compound  symmetry  case  theory  remark  result
4H-SiC(10-10) surface  -  10.7 Å film with H-terminated surfaces  LDA  -  ionization energy 4.95 eV
GeIn2Te4  -  Cl_Te defect (6-fold site) in a sheet, Cl doping level: 25%  r2SCAN  -  lattice constant a 4.213 Å; height between the outermost atoms 10.74 Å; mean distance from the doped site to its 6 nearest neighbours 3.146 Å; change in area per atom -1.978 %
ScRu  -  (110) film, about 9 Å thick, with Nb for the outermost Sc  r2SCAN  -  work function 4.60 eV
PbCdPF  P4/nmm  neutral Pb_P defect, supercell of 32 atoms  r²SCAN+rVV10  -  mean outward shift of the defect site's first shell of neighbours 0.047 Å; largest shift of a host atom 0.129 Å
GaSe  -  isolated sheet, at an in-plane biaxial strain of -0.8%  LDA  -  ionization energy 5.95 eV
PtNiGe2(010) surface  P21/m  film 7.2 angstroms in thickness  PBEsol  -  mean distance to the nearest neighbour 2.366 Å; distance between the film's outermost nuclei 5.498 Å; shortest distance between two atoms 2.303 Å
BaAg2TiSe4  I222  (001) surface, 8.4 Å film  LDA  doubtful: it includes the strain energy of another functional's geometry  surface energy 0.43 J/m2
LiScS2  R-3m  (11-20) surface, 3.7 Å film  optB88-vdW  -  electron affinity 3.47 eV